HSE06 on r2SCAN geometries predicts that a Ga atom (bonded to 4 O; 3.57 Å from the defect) at an O vacancy (charge 0; the missing O was bonded to 3 Ga; nearest metals Ga at 1.6 Å, Ga at 1.7 Å, Zn at 3.4 Å, Zn at 3.4 Å and Ga at 3.5 Å) in amorphous Ga-Zn oxide (Ga:Zn = 2:1) (remark: such values missed their lab check; a learned potential made the glass; includes a lasting rearrangement of the glass) has a ⁷¹Ga quadrupolar coupling constant C_Q of -24.9 MHz.